Q: What does optPBE-vdW give for the (100) surface of SnGeSi4 (space group I-4m2) (4.0 Å film, hydrogen-capped)?
A: The electron affinity is 3.3 eV.

Task: estimate the GGA-PBEsol result for the (100) surface of Ag2HgGeTe4 (space group I-42m) (6.3 Å film).
Answer: electron affinity 4.3 eV

Task: estimate the HSE result for the (100) face of MgPbSe2 (space group #12) (16.2 Å film).
Answer: electron affinity 3.2 eV

Task: estimate the HSE result for the (100) surface of Mg2C3 (space group Pnnm) (15.8 Å film).
Answer: electron affinity 3.1 eV

Q: What does rVV10 give for a 2D slab of ReS6TaW (space group #8) (3 layers) (remark: doubtful)?
A: The electron affinity is 4.6 eV.

Task: estimate the GGA-PBEsol result for the (11-20) surface of InAl3N4 (space group R3m) (6.4 Å film).
Answer: electron affinity 4.0 eV

Task: estimate the vdW-DF-C09 result for the (100) face of Br5Cs2Ni (space group #107) (7.5 Å film).
Answer: electron affinity 5.1 eV

Task: estimate the HSE result for the (001) face of BiGaO3 (space group #14) (15.1 Å film).
Answer: electron affinity 2.2 eV

Q: What does HSE give for a film with its surfaces parallel to the (10-10) planes of CsMo2O8V (about 15 Å thick)?
A: The electron affinity is 3.6 eV.

Task: estimate the r²SCAN+rVV10 result for the (11-20) face of AlCoLa2O6 (space group #148) (8.0 Å film).
Answer: electron affinity 4.5 eV

Task: estimate the r²SCAN+D3(BJ)-ATM result for the (010) face of BeMgSe2 (space group #8) (7.7 Å film).
Answer: electron affinity 2.8 eV

Q: What does GGA-PBEsol give for the (010) face of Ag2S6Sc2Sn (space group #12) (11.2 Å film)?
A: The electron affinity is 4.5 eV.

Task: estimate the PBEsol+D3 result for the (110) face of Cl2LiO4Sb3 (space group #38) (3.7 Å film).
Answer: electron affinity 2.6 eV

Task: estimate the WC result for a film with its surfaces parallel to the (001) planes of At4Ba4Pb (about 11 Å thick (on the ordered crystal's own axes), with I for the outermost At).
Answer: electron affinity 2.6 eV

Q: What does optB86b-vdW give for the (110) face of PoZn (space group #216) (11.1 Å film)?
A: The electron affinity is 4.2 eV.

Q: What does HISS give for the (100) face of GaI5Na4 (space group #12) (19.7 Å film)?
A: The electron affinity is 1.9 eV.

Q: What does r²SCAN+rVV10 give for the (110) face of Ba2O7V2 (space group #12) (6.2 Å film)?
A: The electron affinity is 2.0 eV.

Task: estimate the rVV10 result for a sheet of InSbS (space group C2/m) (4 layers).
Answer: electron affinity 4.4 eV

Task: estimate the HSE03 result for the (11-20) face of FrH3K2 (space group #164) (8.3 Å film).
Answer: electron affinity 0.9 eV

Task: estimate the r²SCAN+D3(BJ) result for a 2D slab of GeSbTe (space group #52) (1 layer).
Answer: electron affinity 3.7 eV

Task: estimate the r²SCAN+rVV10 result for the (100) surface of ScTaO4 (space group Pmn21) (3.9 Å film).
Answer: electron affinity 2.6 eV

Task: estimate the HISS result for a 2D slab of OPb (space group #186) (1 layer).
Answer: electron affinity 1.8 eV

Q: What does DFT-LDA give for the (001) face of AlNbO4 (space group #13) (9.7 Å film)?
A: The electron affinity is 4.3 eV.

Task: estimate the HISS+SOC result for the (100) face of CuInTe2 (space group #31) (4.4 Å film).
Answer: electron affinity 3.8 eV